DFT results

* KGeBiI6 (No. 149): PET-OMat-S+D3(BJ) (machine-learned potential) incompressibility 14 GPa